Computed values

compound & space group & functional & result \\
\hline
AgPdSn2F11 & C2/m & r2SCAN & mean Bader charge (Ag) 0.87 e; mean Bader charge (Pd) 1.43 e; mean Bader charge (Sn) 2.86 e; mean Bader charge (F) -0.73 e \\
Mn$_{2}$O$_{6}$Pd & C2/m & r2SCAN+U+rVV10 & bulk modulus 80 GPa \\
TaPt2Se3 & P21/m & r2SCAN+rVV10 & unscreened plasma energy of free electrons 2.44 eV; least unscreened plasma energy over polarisations 1.11 eV; lowest plasmon 19.40 eV; sunlight absorbed by an opaque piece 59 %; daylight through a 10 nm film 35 %; width of hyperbolic range 0.08 eV \\
AlPd$_{3}$Zn$_{2}$ & P$\bar{3}$m1 & r2SCAN & field gradient Vzz (Zn) -0.24 ×10²¹ V/m²; field gradient's asymmetry (Zn) 0.00; quadrupole coupling size (Zn) 0.711 MHz; highest NQR line (Zn) 0.213 MHz; field gradient Vzz (Al) 0.29 ×10²¹ V/m²; field gradient's asymmetry (Al) 0.00 \\
BNi$_{3}$O$_{5}$ & P2/m & r2SCAN+U & states at the Fermi level per eV per atom of its element (Ni 3d) 0.23; states at the Fermi level per eV per atom of its element (B 2p) 0.006; states at the Fermi level per eV per atom of its element (O 2p) 0.32 \\
Ni$_{5}$Zn & P$\bar{6}$2m & r2SCAN & magnetisation 0.47 T; spin polarisation at Fermi level -72 % \\
La2Au4Ge3Bi & P-4m2 & r2SCAN & resistivity times mean free path along worst axis 43.6 ×10⁻¹⁶ Ω m² \\
CoK$_{3}$Rh$_{2}$Se$_{6}$ & C2/m & r2SCAN & volume 22 Å³/atom \\